[HSE] CaNi3Zn2 [P6/mmm]: electronic density of states near the Fermi level (within about 0.2 eV) = 0.341 states/eV per atom
[HSE] Hf2Si [I4/mcm], +2% strain along [110], no Poisson relaxation: electronic density of states near the Fermi level (within about 0.2 eV) = 0.338 states/eV per atom, ΔE vs. the undeformed cell = 6.275 meV/atom, uniaxial stress (tension positive) = 5.252 GPa
[GGA-PBEsol] Ca2HfZrSbP3 [Pm], (001) in-plane biaxial strain of +0.5%: min. optical phonon freq. at Γ (imag. as negative) = 82.87 cm^-1
[GGA-PBEsol] ScInBiO2 [I4mm]: volume = 17.9 A^3/atom